| Crystal | Space group | System | Functional | Remark | Result |
|---|---|---|---|---|---|
| Ti3O4 | I4/mmm | N_O center (4-fold site), 1 out of 20 | LDA | doubtful: it includes the strain energy of another functional's geometry | energy of substitution 2.15 eV |
| Ir2Mg | P6_3/mmc | - | r2SCAN | - | average DOS within approximately ±0.4 eV of the Fermi level 0.691 states/eV per atom |
| ordered CuGa0.5Al0.5SSe | C2 | Pd_Cu center (site 2 of 2), 1 out of 10 | WC | - | total spin magnetic moment of the cell 1 Bohr magnetons; maximum site-projected spin moment 0.409 Bohr magnetons |
| PdFeSc2 | P4/mmm | - | r2SCAN | - | average DOS within approximately ±0.4 eV of the Fermi level 0.328 states/eV per atom |